Calculated properties

With DFT (LDA), we obtain for ordered ScTa0.5Nb0.5O4 [Cm] a V/N of 12.3 Å³/atom.
With PET-OMat-S+D3(BJ) (machine-learned potential), we obtain for ordered In0.4Al0.6P0.8As0.2 [R3m] a V/N of 22.7 Å³/atom.
Calculations on Mo1 O9 Te1 W1 [P3m1] with DFT-PBEsol yield a V/N of 13.6 Å³/atom.
Calculations on MgZn2-type YRe2 with DFT-PBE yield a V/N of 18.7 Å³/atom.